Simulation summary

| crystal | space group | case | functional | remark | surface energy σ [J/m^2] |
|---|---|---|---|---|---|
| CsRbAuCl | #160 | (11-20)-oriented surface, slab thickness = 12.0 Å | vdW-DF-cx | doubtful: it includes the strain energy of another functional's geometry | 0.33 |
| IrIn2BiO8 | Cmmm | (010) surface, 10.4 Å film | GGA-PBEsol | not the ground state | 0.53 |
| Ga2SnTe | #122 | (110)-oriented surface, slab thickness = 8.7 Å | r2SCAN+SOC | doubtful: it includes the strain energy of another functional's geometry | 0.50 |
| Hf3TaFe4 | #123 | (110)-oriented surface, slab thickness = 6.5 Å | GGA-PBEsol | - | 2.51 |
| Hf3ZrC2N2 | #12 | (010)-oriented surface, slab thickness = 6.5 Å | PET-OMAD-S (machine-learned potential) | - | 3.21 |
| Mg4CdTe5 | #160 | (11-20)-oriented surface, slab thickness = 9.1 Å | SCAN | doubtful: it includes the strain energy of another functional's geometry | 0.36 |
| In2AlSb3 | #59 | (100)-oriented surface, slab thickness = 10.0 Å | HISS | doubtful: it includes the strain energy of another functional's geometry | 0.35 |
| HfPt2Au | P4/mmm | (110) surface, 9.7 Å film | MACE-MPA-0 (machine-learned potential) | - | 1.14 |
| Pb2CdS3 | Immm | (001) surface, 18.2 Å film | LDA | doubtful: it includes the strain energy of another functional's geometry | 0.53 |
| CoCu2Al2 | #107 | (110)-oriented surface, slab thickness = 6.3 Å | HISS | doubtful: it includes the strain energy of another functional's geometry | 1.08 |
| Tl4ZrTe4 | C2/m | (110) surface, 8.1 Å film | r²SCAN | - | 0.31 |
| NiCuSn2 | #164 | (11-20)-oriented surface, slab thickness = 8.0 Å | r2SCAN+rVV10 | - | 1.43 |
| Zr2TiCu | #123 | (110)-oriented surface, slab thickness = 8.7 Å | r²SCAN | - | 1.73 |
| Re3Ru | #44 | (100)-oriented surface, slab thickness = 6.8 Å | r²SCAN | - | 3.50 |
| Ir3Rh | #194 | (0001)-oriented surface, slab thickness = 11.0 Å | HSEsol | doubtful: it includes the strain energy of another functional's geometry | 2.98 |
| CoPTe | #198 | (001)-oriented surface, slab thickness = 5.8 Å | LDA | doubtful: it includes the strain energy of another functional's geometry | 1.09 |
| Ti7Ni3 | #186 | (10-10)-oriented surface, slab thickness = 13.5 Å | EAM (force field) | - | 1.47 |
| MnCu3Al6 | #156 | (11-20)-oriented surface, slab thickness = 8.2 Å | MACE-MPA-0 (machine-learned potential) | - | 1.18 |
| InAlS2 | Ima2 | (010) surface, 18.0 Å film | r²SCAN | - | 0.42 |
| Hf2NbCN2 | #107 | (110)-oriented surface, slab thickness = 11.2 Å | r²SCAN | - | 1.60 |
| YScO3 | Pnma | (001) surface, 5.4 Å film | HSE06 | - | 1.45 |
| Y2AgSe | #63 | (001)-oriented surface, slab thickness = 4.1 Å | BLYP | doubtful: it includes the strain energy of another functional's geometry | 0.70 |
| tetragonal YNbO4 | - | (101)-oriented surface, slab thickness = 14.0 Å | r²SCAN | - | 1.23 |
| HfCo2Al5 | #139 | (100)-oriented surface, slab thickness = 5.9 Å | GGA-PBEsol | - | 2.21 |